IrRhCuSi (space group F-43m), neutral Rh on the Si site, cell size N_atoms = 32 by DFT-HSE06 → density of states N(E) averaged over approximately E_F ± 0.4 eV 0.301 states/eV per atom
Ir2MnTe6 (space group C2/m), (010) surface, 4.0 Å thick by PBEsol+DMFT → max. long-lived d moment (PM state) 4.025 μB, maximum short-time (τ = 0) d-shell moment 4.104 μB
ScNb2O6 (space group P21/c) by SevenNet-l3i5 (machine-learned potential) (remark: without LO-TO splitting) → top zone-centre optical mode 662 cm-1
Ba3HfTi2O9 (space group P-3m1), neutral Ti vacancy, 30-atom cell, from the pure elements by SOGGA11 (remark: doubtful: it includes the strain energy of another functional's geometry) → ΔE_f 14.91 eV
KFeS3 (space group R-3m) by DFT-r2SCAN → bulk modulus B_0 38 GPa
CaMgBi (space group I4/mmm), (100) surface, 6.8 Å thick by DFT (LDA) (remark: doubtful) → density of states N(E) averaged over approximately E_F ± 0.2 eV 0.470 states/eV per atom
Hf4Zr2C3O2 (space group C2) by MACE-MPA-0 (machine-learned potential) → bulk modulus B_0 199 GPa
LaFeAl2O6 (space group R3), F atom occupying an O lattice site (site 1 of 2), 16.7% F substitution by DFT-r2SCAN (remark: not the ground state) → net μ_spin per cell 4 μB, maximum local spin moment 3.456 μB